{"compound": "Fe2CrGe", "space_group": "#216", "method": "DFT (r2SCAN)", "N_3d(E_F) of Fe in states/(eV·Fe atom)": 0.28, "N_3d(E_F) of Cr in states/(eV·Cr atom)": 0.58, "N_4s(E_F) of Ge in states/(eV·Ge atom)": 0.016, "N_4p(E_F) of Ge in states/(eV·Ge atom)": 0.095}
{"compound": "ScMgMo", "space_group": "P4/nmm", "method": "DFT (r2SCAN)", "Drude plasma energy ħΩ_p [eV]": 3.99, "rms band velocity at the Fermi level [×10⁵ m/s]": 4.37, "bulk resistivity × electron mean free path [×10⁻¹⁶ Ω m²]": 14.5, "minimum plasma frequency [eV]": 2.76, "maximum plasma energy ħω_p [eV]": 4.48, "product of resistivity and electron mean free path along the most favourable axis [×10⁻¹⁶ Ω m²]": 12.2}
{"compound": "La3MgAlSe7", "space_group": "#173", "method": "r2SCAN+rVV10", "volume [A^3/atom]": 25.8}
{"compound": "Mg5In3", "space_group": "#65", "method": "DFT (r2SCAN)", "Drude plasma energy ħΩ_p [eV]": 7.42, "rms band velocity at the Fermi level [×10⁵ m/s]": 11.2, "bulk resistivity × electron mean free path [×10⁻¹⁶ Ω m²]": 10.5, "minimum plasma frequency [eV]": 7.18, "maximum plasma energy ħω_p [eV]": 7.54, "product of resistivity and electron mean free path along the most favourable axis [×10⁻¹⁶ Ω m²]": 10.1}
{"compound": "CeVI6", "space_group": "#162", "method": "r2SCAN+U+rVV10 shifted to the HSE06 gap", "n(E ⊥ c) at 589 nm": 2.19, "refractive index at 589 nm for light polarized along c": 2.38}
{"compound": "Ba8RhPt2Zn", "space_group": "#10", "method": "DFT (r2SCAN)", "⟨q_Bader⟩(Ba) [e]": 0.92, "⟨q_Bader⟩(Rh) [e]": -1.99, "⟨q_Bader⟩(Pt) [e]": -1.88, "⟨q_Bader⟩(Zn) [e]": -1.59}
{"compound": "Ti3NiSi3", "space_group": "#12", "method": "DFT (r2SCAN)", "elastic modulus c46 [GPa]": 12.2}
{"compound": "Ti2Ni2CuAl5", "space_group": "#127", "method": "DFT (r2SCAN)", "N_3d(E_F) of Ti in states/(eV·Ti atom)": 0.85, "N_3d(E_F) of Ni in states/(eV·Ni atom)": 0.23, "N_3d(E_F) of Cu in states/(eV·Cu atom)": 0.052, "N_3p(E_F) of Al in states/(eV·Al atom)": 0.15}
{"compound": "HfCr2", "space_group": "Fd-3m", "method": "DFT (r2SCAN)", "Fermi-level density of states [per eV per atom]": 0.43}
{"compound": "Pd13Te3", "space_group": "#227", "method": "DFT (r2SCAN)", "unscreened intraband plasma energy [eV]": 3.68, "plasmonic FOM (−Re ε/Im ε) at 633 nm": 0.37, "solar absorptance α_s (opaque) [%]": 38, "visible light transmittance of a 10 nm film [%]": 32, "mean imaginary dielectric constant ε₂ due to interband transitions at wavelengths of 800 to 2500 nm": 41}
{"compound": "MgTi3C", "space_group": "#221", "method": "DFT (r2SCAN)", "bulk modulus B_0 [GPa]": 140}
{"compound": "Ag3Au7Zn2", "space_group": "#10", "method": "DFT (r2SCAN)", "mean Ag Bader volume [Å³]": 16.4, "mean Au Bader volume [Å³]": 19.7, "mean Zn Bader volume [Å³]": 12.3}